Calculated properties

Crystal	Case	Functional	Remark	ΔE_B(Hf 4f7/2) relative to the substrate line [eV]
a-HfO2 functionalized with OH at 6.7 groups/nm²	surface Hf atom (bonded to 7 O; 2.5 Å below the adsorbate-free surface's top heavy atom) beside reacted HCl (split into Cl (on Hf) and H (on O)), coverage = 0.84/nm2	HSE06 ΔSCF on r²SCAN+rVV10 geometries	its lab check passed, but had no case like this; one small patch, and a learned potential made the glass; other products may be lower; less sure for a transition metal in a compound	0.67